Compound	Case	Functional	Remark	Result
PtSn₂(111) (Fm-3m)/potassium hexachlorostannate (111) (Fm-3m)	-	r2SCAN+rVV10	this method failed a lab check: work of separation	separation work 0.23 J m-2
Se-for-N substitution at the Pt/GaN interface, Pt(311) on GaN(10-10)	2.02×10¹⁴ per cm²	HSE06	a lone dopant may differ; an idealized interface; the same calculation in r2SCAN failed its lab check on Si and Ge	barrier height for electrons (ΦB,n) 1.31 eV; Schottky barrier height to p-type material, φBp 1.88 eV
dititanium nitride in contact with AlGaN₂(10-10)	-	r2SCAN with HSE06 band edges	this method failed its lab check	Schottky barrier height for electrons 1.78 eV; Schottky barrier height for holes 2.41 eV
zinc tin phosphide (100) (I-42d)/magnesium silicon arsenide (001) (I-42d), lattice match 3	-	r2SCAN+rVV10	-	minimum atom–atom separation across the interface 2.26 Å
Pt dopant on the interfacial Ti site of the TiGe₂(010)/Ge(001) contact	1.24×10¹⁴ per cm²	r²SCAN	another sort of site lies lower; the contact is strongly strained; an idealized interface; this method failed its lab check	dopant energy on the Ti sublattice deep inside TiGe₂, relative to the primary interface site 1.81 eV
crystalline Mo3NbC4 on amorphous ZrO2 with 4.5 O/nm² between them	-	r2SCAN with HSE06 band edges	a learned potential made the glass; doubtful	Schottky barrier height for holes 3.695 eV
Pbcn Rh2S3(010) on P21/c As2Se3(010)	-	r2SCAN+rVV10	-	separation work 0.58 J m-2; closest atomic contact across the interface 2.45 Å; interfacial dipole shift 0.69 eV
PdCu on In2AsP(001)	-	r2SCAN with HSE06 band edges	this method failed its lab check	Schottky barrier height for electrons -0.08 eV; Schottky barrier height for holes 0.84 eV
copper niobium sulfide (110) (P-43m)/Ge₂ON₂(110) (Cmc2₁)	-	r2SCAN+rVV10 with HSE06 band edges	-	valence-band offset (Cu₃NbS₄ minus Ge₂ON₂) 1.20 eV; conduction-band offset (Cu₃NbS₄ minus Ge₂ON₂) -0.68 eV
Immm V3B4(110) on F-43m CdTe(100)	-	r2SCAN+rVV10	this method failed a lab check: work of separation	separation work 1.24 J m-2
BaTiO3/PbTiO3 on SrTiO3(001)	-	a dielectric-dependent hybrid + spin-orbit coupling	this method failed a lab check: barrier for electrons	conduction-band offset (PbTiO₃ minus BaTiO₃) 0.093 eV
copper aluminum disulfide (110) (I-42d)/SiC₂N₄(110) (Pn-3m)	-	r2SCAN+rVV10	-	separation work 0.58 J m-2; closest atomic contact across the interface 1.78 Å; interfacial dipole shift 0.69 eV
germanium(111) (Fd-3m)/vanadium pentoxide (001) (P2₁/m)	-	r2SCAN+rVV10 with HSE06 band edges	-	valence-band offset (Ge minus V₂O₅) 2.57 eV; conduction-band offset (Ge minus V₂O₅) 0.40 eV
InAs₀.₁₂₅Sb₀.₈₇₅/In₀.₉₃₇₅Al₀.₀₆₂₅Sb heterostructure (substrate: In₀.₉₃₇₅Al₀.₀₆₂₅Sb(001))	-	HSE06 + spin-orbit coupling	a layer has next to no gap	conduction-band offset (In₀.₉₃₇₅Al₀.₀₆₂₅Sb minus InAs₀.₁₂₅Sb₀.₈₇₅) 0.248 eV; valence-band offset (InAs₀.₁₂₅Sb₀.₈₇₅ minus In₀.₉₃₇₅Al₀.₀₆₂₅Sb) 0.008 eV; computed band gap Eg of InAs₀.₁₂₅Sb₀.₈₇₅ -0.063 eV; computed band gap Eg of In₀.₉₃₇₅Al₀.₀₆₂₅Sb 0.193 eV
iridium(001) on a silica(100) (rutile structure) substrate	-	r2SCAN+rVV10	this method failed a lab check: a work of adhesion's change between two substrates	ideal work of separation (W_sep) 0.40 J m-2; adhesion work (no more than twice the surface energy of the metal) 0.40 J m-2; contact angle θ 153 °
potassium tantalate/PbHf₀.₂₅Ge₀.₇₅O₃ heterostructure (substrate: KTaO₃(001))	-	a dielectric-dependent hybrid + spin-orbit coupling	-	valence-band offset (KTaO₃ minus PbHf₀.₂₅Ge₀.₇₅O₃) -0.931 eV; computed band gap Eg of KTaO₃ 3.775 eV; computed band gap Eg of PbHf₀.₂₅Ge₀.₇₅O₃ 2.865 eV